Computed values

With PBEsol, we obtain for ZrTi3SO7 (space group Cm) a mean O–neighbor distance (3 nearest neighbors) of 2.027 Å and a mean S–neighbor distance (3 nearest neighbors) of 2.347 Å.